First-principles data

[LAK on r²SCAN geometries] amorphous InGaZnO4 (a-InGaZnO4), O atom (bonded to 1 In, 1 Ga and 2 Zn; 3.91 Å from the defect) at interstitial H (charge -1; as H on metal; nearest metals Ga at 1.6 Å, Ga at 2.6 Å, In at 2.7 Å, Zn at 2.9 Å and Ga at 3.0 Å) (remark: such values missed their lab check; a learned potential made the glass; usually not the lowest form at this charge): ¹⁷O quadrupolar coupling constant C_Q = -2.14 MHz